Computed values

Mn adatom on Ag(110) | RPBE (remark: the same calculation in r2SCAN+rVV10 missed its lab check on barriers) | hopping diffusion barrier in the easiest direction 0.157 eV | hopping diffusion barrier in the second easiest direction 0.845 eV | barrier for exchange with a surface atom 0.109 eV
a single Pt adatom on W(110) under 3% of biaxial tension | RPBE (remark: not checked against measurements) | hopping diffusion barrier in the easiest direction 0.504 eV
single Ga atom adsorbed on the Cl-passivated Si(100)-2×1 surface with one Cl per dimer atom | GGA-PBEsol (remark: the same calculation in r2SCAN+rVV10 missed its lab check on barriers) | hopping diffusion barrier in the easiest direction 0.551 eV
Ga adatom on Cu(100) | RPBE (remark: the same calculation in r2SCAN+rVV10 missed its lab check on barriers) | hopping diffusion barrier in the easiest direction 0.323 eV | barrier for exchange with a surface atom 0.651 eV
a single W adatom on Ru(0001) with Ga in a quarter of its top layer | GGA-PBEsol (remark: not checked against measurements; the added element's arrangement is assumed) | hopping diffusion barrier in the easiest direction 1.422 eV
single adatom of Co on the Ir(111) substrate capped with one pseudomorphic Rh layer | r²SCAN+rVV10 (remark: not checked against measurements; the added element's arrangement is assumed) | hopping diffusion barrier in the easiest direction 0.152 eV
Ir adatom on Pd(100) | RPBE (remark: the same calculation in r2SCAN+rVV10 missed its lab check on barriers; the slab's magnetism may be an artefact) | hopping diffusion barrier in the easiest direction 1.179 eV | barrier for exchange with a surface atom 0.348 eV
Zn adatom on Al(110) | GGA-PBEsol (remark: the same calculation in r2SCAN+rVV10 missed its lab check on barriers) | hopping diffusion barrier in the easiest direction 0.372 eV | hopping diffusion barrier in the second easiest direction 0.733 eV | barrier for exchange with a surface atom 0.403 eV
single Bi adatom on 1L-MoTe2 | HSE06//r²SCAN+rVV10 (remark: the same calculation in r2SCAN+rVV10 missed its lab check on barriers) | hopping diffusion barrier in the easiest direction 0.027 eV
a single Ti adatom on Ta(110) under 3% of biaxial compression | GGA-PBEsol (remark: not checked against measurements; functionals disagree on its spin) | hopping diffusion barrier in the easiest direction 0.236 eV
Sb adatom on Au(111) | GGA-PBEsol (remark: the same calculation in r2SCAN+rVV10 missed its lab check on barriers) | hopping diffusion barrier in the easiest direction 0.197 eV
Cl adatom on Zn(0001) | GGA-PBEsol (remark: the same calculation in r2SCAN+rVV10 missed its lab check on barriers) | hopping diffusion barrier in the easiest direction 0.063 eV
single Ti atom adsorbed on Rh(111) at a biaxial strain of −1.5% | r²SCAN+rVV10 (remark: not checked against measurements; the slab's magnetism may be an artefact) | hopping diffusion barrier in the easiest direction 0.295 eV
a single W adatom on Zr(0001) | r²SCAN+rVV10 (remark: this method missed its lab check on barriers; functionals disagree on its spin; the slab's magnetism may be an artefact) | hopping diffusion barrier in the easiest direction 0.245 eV